CdHgOSe(100) surface [Pca2$_{1}$], slab thickness = 10.0 Å / r²SCAN+rVV10 (remark: doubtful: it includes the strain energy of another functional's geometry) / E$_{surf}$: 0.5 J/m^2
In$_{3}$P$_{2}$Sb(110) surface [Cmc2$_{1}$], slab thickness = 8.4 Å / DFT-PBEsol / E$_{surf}$: 0.5 J/m^2
LaPdGe$_{2}$Si(100) surface [I4mm], slab thickness = 4.4 Å / DFT-PBEsol / E$_{surf}$: 1.0 J/m^2
Ru4Ir4Ni [I4/mmm], (110) surface, 11.3 Å film / HSE12s (remark: doubtful: it includes the strain energy of another functional's geometry) / E$_{surf}$: 3.8 J/m^2
beta-RbCuC$_{2}$(110) surface, slab thickness = 9.5 Å / PET-OMat-S (machine-learned potential) / E$_{surf}$: 0.1 J/m^2
Cu$_{3}$Nb$_{2}$O$_{8}$(001) surface [P$\bar{1}$], slab thickness = 11.5 Å / DFT-PBEsol (remark: not the ground state) / E$_{surf}$: 0.9 J/m^2
WPd$_{4}$(10$\bar{1}$1) surface [R$\bar{3}$m], slab thickness = 7.1 Å / EAM (force field) / E$_{surf}$: 1.8 J/m^2
Ta$_{2}$Fe$_{3}$Co(10$\bar{1}$0) surface [P6$_{3}$/mmc], slab thickness = 8.1 Å / HSE03 (remark: doubtful: it includes the strain energy of another functional's geometry) / E$_{surf}$: 2.5 J/m^2
MgZnGa(11$\bar{2}$0) surface [P$\bar{6}$m2], slab thickness = 6.5 Å / DFT-PBEsol / E$_{surf}$: 0.9 J/m^2
YZrP2 [R-3m], (10-10) surface, 5.5 Å film / rMS-RPBEl (remark: doubtful: it includes the strain energy of another functional's geometry) / E$_{surf}$: 1.8 J/m^2
CaRh$_{2}$GaGe(100) surface [I4mm], slab thickness = 10.4 Å / DFT-PBEsol / E$_{surf}$: 1.6 J/m^2
ZrTaIr$_{2}$(110) surface [P4/mmm], slab thickness = 6.3 Å / DFT-r2SCAN / E$_{surf}$: 2.3 J/m^2